Computed values

gas-phase reaction Ti(MeCp)(NMe2)3 → Ti(MeCp)(NMe2)2 + NMe2 by a collision-limit estimate on ωB97M-V//PBE0-D3(BJ) (remark: not checked against measurements; unsure, as CCSD(T) disagrees) -> log₁₀ of the upper-bound high-pressure-limit rate coefficient in s⁻¹ at 200 °C -7.9, log₁₀ of the upper-bound high-pressure-limit rate coefficient in s⁻¹ at 300 °C -3.0, log₁₀ of the upper-bound high-pressure-limit rate coefficient in s⁻¹ at 400 °C 0.4